* barium yttrium silver sulfide Ba₂YAg₅S₆ (C2/m): TASK computed excess of the least direct gap over the band gap in TASK 0.16 eV
* Na2CdTe2 (Ibam): TASK computed excess of the least direct gap over the band gap in TASK 0.51 eV
* copper indium telluride CuInTe₂ (I4̄2d): TASK computed excess of the least direct gap over the band gap in TASK 0.00 eV
* ilmenite-type CdTiO₃: TASK computed excess of the least direct gap over the band gap in TASK 0.06 eV